First-principles data

* GeO<sub>6</sub>Ti<sub>2</sub> in #5: GGA-PBE lowest Γ-point phonon frequency excluding acoustic modes (imaginary reported as negative) 75.08 1/cm, orientationally averaged electronic relative permittivity ε<sub>r</sub>,∞ 3.342, polarization-averaged long-wavelength refractive index 1.828
* In<sub>2</sub>IrLi in #225: r²SCAN average DOS within approximately ±0.2 eV of the Fermi level 0.349 states/eV per atom, average v<sub>F</sub> 9.374 10⁵ m/s